Simulation summary

HfCrPt6 (P4/mmm) | r²SCAN | DOS near E_F (about ±0.2 eV) 0.855 states/eV per atom | spin polarisation of the electronic states near the Fermi level 37.84 % | largest local spin magnetic moment μ_spin 3.451 μB
MgLaNi2Ga2 (P-3m1), +2.4% equibiaxial strain in (0001), other strain components zero | vdW-DF-C09 | DOS near E_F (about ±0.2 eV) 0.642 states/eV per atom | energy difference ΔE with respect to the unstrained lattice 15.18 meV/atom | avg. in-plane stress (+ = tension) 5.222 GPa
Hg2CdTe3 (P-3m1), fixed Hg2ZnTe3 cell | HSE | DOS near E_F (about ±0.2 eV) 0.410 states/eV per atom
layered perovskite Sr2MoO4 (I4/mmm) | TPSS | DOS near E_F (about ±0.2 eV) 0.364 states/eV per atom
Mn3Si (Pm-3n), 2 GPa | r²SCAN | DOS near E_F (about ±0.2 eV) 0.910 states/eV per atom | spin polarisation of the electronic states near the Fermi level 60.42 % | largest local spin magnetic moment μ_spin 1.756 μB; vs lab value: Mn3Si (D0_3, Fm-3m) at ambient pressure: ordered moment 0.19 μB (for Mn, 4.2 K, B/D sites)
PdGeSi (P4/nmm) | HSE | DOS near E_F (about ±0.2 eV) 0.261 states/eV per atom
Co2Pt2Cu3 (R3m) | r²SCAN | DOS near E_F (about ±0.2 eV) 0.621 states/eV per atom | spin polarisation of the electronic states near the Fermi level -49.24 % | largest local spin magnetic moment μ_spin 2.011 μB
La2Pd4In3Si (P-4m2) | r²SCAN+SOC (remark: doubtful) | DOS near E_F (about ±0.2 eV) 0.554 states/eV per atom
Mn3FeAl4 (P4/mmm), uniaxial [001] strain of -4.5%, laterally clamped | MGGAC | DOS near E_F (about ±0.2 eV) 0.671 states/eV per atom | spin polarisation of the electronic states near the Fermi level -31.16 % | largest local spin magnetic moment μ_spin 2.987 μB
NaNdO2 (R-3m) | PBEsol+SOC | DOS near E_F (about ±0.2 eV) 1.109 states/eV per atom | largest local spin magnetic moment μ_spin 2.802 μB | maximum absolute site-resolved orbital moment m_orb 1.607 μB
CaScMg4Cu4 (P-1) | HSE | DOS near E_F (about ±0.2 eV) 0.467 states/eV per atom
Ag3InSnBi (R3) | GGA-PBEsol | DOS near E_F (about ±0.2 eV) 0.362 states/eV per atom